Computed values

According to r2SCAN+D3(BJ), 3R-MoSe2 (-1% axial strain in the [11-20] direction) has a V/N of 20 Å^3/atom.
According to optPBE-vdW, Ti3VMo2Ru2N4 (C2) has a V/N of 12 Å^3/atom.